First-principles data

Crystal  System  Theory  Remark  Result
lone strontium adatom on suspended monolayer 1H-MoS2 with a molybdenum monovacancy  adsorption minimum, periodically repeated 80-atom sheet  HSE06+rVV10 on r²SCAN+rVV10 geometries  -  highest filled level relative to the vacuum (on the atom's side) -4.85 eV; lowest empty level relative to the vacuum (on the atom's side) -4.01 eV
free-standing pristine monolayer 1T-SnS2  -  r²SCAN+rVV10  -  highest filled level relative to the vacuum -7.16 eV; lowest empty level relative to the vacuum -5.14 eV
isolated In atom on substrate-free single-layer h-BN with a 21.8° misorientation tilt boundary of pentagons and heptagons having homonuclear B-B bonds  adatom arriving from the upper side, at its relaxed position, 96-atom periodic layer  HSE06+rVV10 on r²SCAN+rVV10 geometries  the cell has a second, opposite boundary  highest filled level relative to the vacuum (on the atom's side) -3.51 eV; lowest empty level relative to the vacuum (on the atom's side) -2.22 eV
isolated Rh atom on a suspended pristine GaSe monolayer  adsorption minimum, periodically repeated 64-atom sheet  r²SCAN+rVV10  -  highest filled level relative to the vacuum (on the atom's side) -5.56 eV; lowest empty level relative to the vacuum (on the atom's side) -4.41 eV